Crystal, Case, Method, Remark, Quadrupole coupling C_Q of ¹⁷O [MHz], Field-gradient asymmetry η
non-crystalline InGaZnO4, "O atom (bonded to 3 In and 1 Ga; 3.35 Å from the defect) at interstitial H (charge -1; as a hydroxyl; nearest metals Ga at 2.5 Å, In at 2.7 Å, In at 2.9 Å, In at 2.9 Å and Zn at 3.0 Å)", r²SCAN, "such values missed their lab check; a learned potential made the glass; it may ionize in a larger cell; metals trap two of the electrons, and in HSE06 such forms are almost never as stable as charge +1; includes a lasting rearrangement of the glass", 1.99, 0.84